Computed values

At the HSE06 on r²SCAN geometries level, an O atom (bonded to 1 In, 1 Ga and 2 Zn; to 1 In, 1 Ga and 1 Zn without the defect; 2.56 Å from the defect) at an O vacancy (charge +2; the missing O was bonded to 1 In and 3 Zn; nearest metals Zn at 2.0 Å, Zn at 2.1 Å, In at 2.3 Å, Zn at 2.6 Å and In at 3.2 Å) in InGaZnO4 in the amorphous phase (remark: such values missed their lab check; a learned potential made the glass) shows an electric quadrupole coupling constant C_Q of the O-17 nucleus of 2.75 MHz.